Calculations on P1 Sc1 Sr1 (P4/nmm) with PET-OMAD-S (machine-learned potential) yield a formation energy of -0.95 eV/atom.
With HSE06 hybrid DFT, we obtain for a neutral sulfur vacancy defect in Ag1 S2 (Pa-3) (24-site supercell) a density of states within about 0.4 eV of the Fermi level of 0.378 states/eV per atom.
Calculations on a neutral carbon vacancy defect in C1 Si11 (P-4m2) (48-atom simulation cell, Si-rich chemical potentials) with GGA-PBEsol yield a formation energy of 1.88 eV.
With HISS, we obtain for the Al2 Co3 Cu1 (110) surface (P4mm) (5.9 Å thin film) (remark: doubtful: it includes the strain energy of another functional's geometry) a surface energy of 1.23 J/m2.
Calculations on a neutral iron vacancy defect in Co4 Fe4 Ni5 (I4/m) (26-atom host supercell, chemical potentials taken from the elemental phases) with HSE06 hybrid DFT (remark: doubtful: it includes the strain energy of another functional's geometry) yield a formation energy of 1.65 eV.
Calculations on a (10-10) film of Ti2Sn (about 8 Å thick, with Ga for the outermost Sn) with WC yield a density of states within about 0.2 eV of the Fermi level of 1.269 states/eV per atom, a spin polarisation near the Fermi level of -3.99 % and a largest spin moment on one atom of 0.346 μB.
Calculations on Co2 Fe3 Ni2 (R3m) with MEAM (force field) yield a bulk modulus of 195 GPa.
Calculations on Zr substituting for Hf in Hf3N (R-3c) (1 in 24) with DFT-LDA yield a density of states within about 0.4 eV of the Fermi level of 0.681 states/eV per atom.
Calculations on Ni7PtAl4 (Pm) with PET-OMat-S (machine-learned potential) yield a volume of 12.0 Å³/atom.
Calculations on the Ag3 Cu2 (101) surface (P4/mmm) (11.1 Å thin film) with r2SCAN meta-GGA yield a density of states within about 0.2 eV of the Fermi level of 0.281 states/eV per atom.
With GGA-PBEsol, we obtain for the ordered ZnS0.5Te0.5 (11-20) surface (R3m) (6.1 Å thin film) an electron affinity of 3.80 eV.
With r2SCAN meta-GGA, we obtain for Mg1 Pb4 S1 Se4 (I4) a hole mass (harmonic mean over directions) of 0.252 m_e and an energy of mixing from Pb4MgS5 and Pb4MgSe5 in the I4 structure of -2.833 meV/atom.
With HSE06 hybrid DFT, we obtain for a neutral strontium vacancy defect (13-fold site) in In1 Sr4 Zn1 (P4/mmm) (24-atom host supercell, chemical potentials taken from the elemental phases) (remark: doubtful: it includes the strain energy of another functional's geometry) a formation energy of 1.49 eV.
With HSE06 hybrid DFT, we obtain for the F4 Hg1 Na2 (001) surface (C2/m) (15.3 Å thin film) a surface energy of 0.25 J/m2.
Calculations on Cd substituting for Al in Pt2CuAl (P4/mmm) (1 in 8) with r2SCAN meta-GGA yield a substitution energy of 1.84 eV.
Calculations on Ag1 Al3 Co2 (P4/mmm) with GGA-PBEsol yield a calculated band gap of 0.00 eV.
Calculations on the Al1 Mo1 (001) surface (Fd-3m) (4.6 Å thin film) with r2SCAN+SOC yield a work function of 3.98 eV.
With r2SCAN meta-GGA, we obtain for In1 Sc1 Te2 (R-3m) an elastic constant C13 of 21.18 GPa, an elastic constant C33 of 55.63 GPa, an elastic constant C44 of 28.81 GPa, a Poisson's ratio (Hill average) of 0.226, a longitudinal speed of sound in a polycrystal of 3.402 km/s and a transverse speed of sound in a polycrystal of 2.023 km/s.
Calculations on a neutral nitrogen interstitial in Ir1 Li2 Si3 (P63/mmc) (36-site supercell) with r2SCAN+rVV10 yield a density of states within about 0.4 eV of the Fermi level of 0.249 states/eV per atom.
Calculations on the Cu4 Pt3 (100) surface (I4/mmm) (4.1 Å thin film) with r2SCAN meta-GGA yield a density of states within about 0.2 eV of the Fermi level of 0.779 states/eV per atom.
With GGA-PBEsol, we obtain for the Co1 Fe1 Pt2 (110) surface (Pmmm) (4.3 Å thin film) a net magnetic moment of 1.50 μB/atom.
With r2SCAN meta-GGA, we obtain for an aluminum atom occupying a silicon lattice site (site 4 of 5) in C8 Si5 Ti3 (Pm) (1-in-10 replacement) a calculated widest gap near the Fermi level of 1.122 eV and a calculated gap between filled and empty levels of 0.000 eV.
With HSE06 hybrid DFT, we obtain for a neutral Mg vacancy in Mg4HfSnO8 (F-43m) (28-atom cell) a mean outward shift of the defect site's first shell of neighbours of 0.238 Å and a largest shift of a host atom of 0.357 Å.
With r2SCAN meta-GGA, we obtain for a sodium atom occupying a calcium lattice site in dicalcium aluminate (Ima2) (1-in-8 replacement) a net spin moment of the cell of 1 μB and a largest spin moment on one atom of 0.140 μB.
With GGA-PBEsol, we obtain for Ga4 Rh5 Ti1 (P4/mmm) (remark: without LO-TO splitting) a highest zone-center phonon frequency of 274 cm-1.
Calculations on the (11-20) surface of Li2Ba2PSb (P-6m2) (7.0 Å film) with r2SCAN+D4 yield an electron affinity of 2.13 eV.
Calculations on Al5InGa6O18 (P1) with GGA-PBEsol yield a median energy of the optical transitions of 10.02 eV and an energy of mixing from InGaO3 and AlGaO3 in the P61 structure of 8.151 meV/atom.
Calculations on the Ge5 Sn1 (010) surface (P21/m) (H-terminated 6.2 Å slab) with HSE06 hybrid DFT (remark: doubtful: it includes the strain energy of another functional's geometry) yield a surface energy relative to the bulk and H2 molecules of 0.290 J/m².
With r2SCAN+D3(BJ)-ATM, we obtain for a neutral gallium vacancy defect (site 3 of 3) in Ga5 In1 Mg6 (C2/m) (24-site supercell) a density of states within about 0.4 eV of the Fermi level of 0.348 states/eV per atom.
With rev-vdW-DF2, we obtain for S1 Se1 Zr1 (Cm) a volume of 23.9 Å³/atom.
Calculations on P1 Rh1 Ti1 (F-43m) with r2SCAN meta-GGA yield a longitudinal speed of sound in a polycrystal of 6.512 km/s, a transverse speed of sound in a polycrystal of 3.198 km/s and an elastic Debye temperature of 427.4 K.
Calculations on Cr1 Ga1 Ta5 V1 (Pmm2) with MACE-MPA-0 (machine-learned potential) yield a formation energy of -0.02 eV/atom.